First-principles data

| compound | space group | functional | result |
|---|---|---|---|
| Cs3AsO3S | P21/m | r2SCAN+rVV10 | electron effective mass along an axis tilted 2 degrees from [10−1] 0.34 m_0; m_e* along b 0.55 m_0; electron effective mass along an axis tilted 17 degrees from [101] 0.57 m_0 |
| monoclinic Rb2HfSi2O7 | P2_1/m | r2SCAN | electron effective mass along [101] 0.51 m_0; m_e* along b 0.51 m_0; electron effective mass along an axis tilted 13 degrees from [10−1] 0.64 m_0 |